[WC] InScYN3 in Pmmm, No. 47 (remark: doubtful: it includes the strain energy of another functional's geometry): Sc2InN3–Y2InN3 mixing energy (Pmmm endmembers as reference) = 21.77 meV per atom